| Formula | Symmetry | Case | Method | Remark | net spin moment [μ_B/atom] |
|---|---|---|---|---|---|
| NiCu | R-3m | (10-11) surface, 6.4 Å film | HSE06 | - | 0.4 |
| Co4Ni5 | I4/mmm | (100) surface, 14.7 Å film | SOGGA | - | 1.1 |
| IrCoCuAl | - | (110) slab, about 8 Å thick, with Ga for the outermost Al | HSE03 | - | 0.5 |
| FeCoZn | I4mm | (110) surface, 10.1 Å film | HSE06 | - | 1.5 |
| Sr2CoWO6 (strontium cobalt tungsten oxide) | I4/m, tetragonal | (1 0 0)-oriented surface, 5.5 Å thin film | HSE06 | not the ground state | 0.3 |
| Fe$_3$W | Pm$\bar{3}$m | - | vdW-DF2 | - | 0.5 |
| Sc2MnFeCGe2 | Cm | (010) surface, 9.2 Å film | LDA | - | 0.2 |
| MoVSe2Te2 | Pm | - | optB86b-vdW | - | 0.1 |
| PrMnSi | P4/nmm | - | r2SCAN+SOC | - | 1.5 |
| NaLiMnBr2Cl2 | Pm | - | PBEsol | - | 0.7 |
| Mg$_3$MnSn$_2$Br$_{18}$ | P$\bar{1}$ | - | mBEEF | - | 0.1 |
| LaCoNiAs$_2$ | I$\bar{4}$m2 | (100) surface, 4.1 Å film | PBEsol | - | 0.0 |
| Ru$_2$Ni$_3$Cu$_2$ | R$\bar{3}$m | (11$\bar{2}$0) surface, 6.5 Å film | r2SCAN | - | 0.4 |
| MnCuGa | P$\bar{6}$m2 | - | BEEF-vdW | - | 1.0 |
| Fe7Co2 | P-3m1 | (0001) surface, 7.3 Å film | r2SCAN | - | 2.6 |
| RbCrCl3 | C2/c | - | HSE06 | not the ground state | 0.8 |
| VOBr2 | Immm | sheet, 2 layers | rVV10 | - | 0.2 |
| WFePt$_2$ | I4/mmm | (100) surface, 3.8 Å film | r2SCAN | - | 0.7 |
| Zr$_5$RuFe$_4$ | P4/mmm | (110) surface, 8.9 Å film | HSE06 | - | 0.5 |
| Co$_3$NiCu$_2$ | P$\bar{6}$m2 | (11$\bar{2}$0) surface, 4.9 Å film | HSE06 | - | 1.1 |
| WTi$_3$O$_8$ | Immm | (001) surface, 10.0 Å film | HSE06 | - | 0.1 |
| Y$_3$Co$_2$Ni | P4/mmm | (110) surface, 7.0 Å film | HSE12s | - | 0.4 |
| Fe$_2$CoSn$_3$ | Cmmm | - | optB88-vdW | - | 0.4 |
| Mn2YGeSi | I4mm | - | PBEsol | - | 0.7 |
| β-cobalt pyrophosphate | - | (110) surface, 5.0 Å film | r2SCAN | - | 0.5 |
| FeIr$_3$Zn$_2$ | Cmmm | (010) surface, 6.3 Å film | r2SCAN | - | 0.7 |
| Ti$_5$NbCo$_4$ | P4/mmm | (110) surface, 8.3 Å film | r2SCAN | doubtful | 0.1 |
| plutonium oxyfluoride (PuOF) | P4/nmm | - | HISS | - | 1.7 |
| CrPd$_3$Cu$_3$ | P6$_3$/m | (0001) surface, 8.8 Å film | r2SCAN | not the ground state | 0.6 |
| InNiO3 | Pnma | (001) surface, 10.2 Å film | r2SCAN | - | 0.2 |
| iron monoaluminide (FeAl) | Imma | (110) surface, 9.6 Å film | rMS-RPBEl | - | 1.1 |
| Sc$_4$FeCo$_3$ | I4/mmm | (100) surface, 10.8 Å film | HSE06 | - | 0.3 |